DFT results

- intermetallic FeMoAl in P-3m1: EAM (force field) (remark: not the ground state; doubtful: it relaxed to a cell whose proportions differ from the given one's by over 8%) B0 121 GPa
- intermetallic Ir3Zn in P4/mmm: HSE B0 280 GPa
- Hf4SnC2As in P-6m2: MACE-MPA-0 (machine-learned potential) B0 161 GPa
- yttrium scandium indium nitride YSc2InN4 in Pmmm: GGA-PBEsol B0 191 GPa
- Li2GeS3 in Cc: GGA-PBEsol B0 36 GPa
- lanthanum lutetium oxide LaLuO3 in P-6m2: GGA-PBEsol B0 110 GPa
- Cd2Hg2SeTe3 in R3m: GGA-PBEsol B0 44 GPa
- intermetallic RhAl3 in P4/nmm: GGA-PBEsol B0 117 GPa
- V4SnB2Se in P-6m2: GGA-PBEsol B0 168 GPa
- In2B2PSb3 in P3m1: GGA-PBEsol B0 66 GPa
- intermetallic Ir2PtNiAl2 in P4mm: BEEF-vdW B0 210 GPa
- intermetallic Fe9Al2Zn in P-3m1: MACE-MPA-0 (machine-learned potential) B0 159 GPa
- Zn5S2SeTe2 in I-4m2: GGA-PBEsol B0 63 GPa
- intermetallic SrAg5Zn in I-4m2: SevenNet-l3i5 (machine-learned potential) B0 65 GPa
- yttrium gallium silicide YGa2Si2 in P-3m1: GGA-PBEsol B0 81 GPa
- intermetallic HfAgZnIn in P4mm: HSE B0 95 GPa
- GaBr2I in P-1: rVV10 B0 12 GPa
- magnesium cadmium tin selenide MgCd2Sn2Se5 in R3m: PET-OMat-S (machine-learned potential) B0 54 GPa
- Ir4As4Se3S in R3: GGA-PBEsol B0 177 GPa
- yttrium cobalt hydride YCoH6 in R-3m: vdW-DF2 B0 76 GPa
- Cd3Hg2S4Se in R3m: MACE-MPA-0 (machine-learned potential) B0 47 GPa
- Ga2BNP2 in Cm: GGA-PBEsol B0 131 GPa
- intermetallic KNaMg2Bi2 in P4mm: GGA-PBEsol B0 22 GPa
- Sb2AlAs3 in P-3m1: GGA-PBEsol B0 79 GPa
- SrHfPd2Al in I-4m2: GGA-PBEsol B0 87 GPa
- B2NP in P-4m2: PET-OMat-S (machine-learned potential) B0 220 GPa
- half-Heusler TaIrSn: LDA B0 208 GPa
- lithium scandium iridium antimonide LiScIrSb in F-43m: MACE-MPA-0 (machine-learned potential) B0 154 GPa
- Cs2MgPbSeS3 in Cm: GGA-PBEsol B0 22 GPa
- magnesium aluminum selenide MgAl2Se4 in I-4: HSE B0 36 GPa
- YSc2In3Te6 in C2/m: GGA-PBEsol B0 36 GPa
- Y2Au2SO3 in Pm: GGA-PBEsol B0 62 GPa